HSE06 run on monoclinic HfO2 in P21/c, Nb on Hf's site next to a vacancy of O, charge 0, spin 1/2, on the O site with 4 Hf at a mean 2.20 Å, about C1 symmetry, nucleus: Hf with 6 O at 2.03 to 2.24 Å, 3.41 Å from the atom with the most spin (remark: hardly checked against measurements for such a metal; the isotropic part lacks core polarization) finished: ¹⁷⁷Hf HFC principal value Aii (lowest in magnitude) = -10.2 MHz, intermediate-magnitude principal value of the ¹⁷⁷Hf hyperfine tensor = -12.4 MHz, ¹⁷⁷Hf HFC principal value Aii (greatest in magnitude) = -13.0 MHz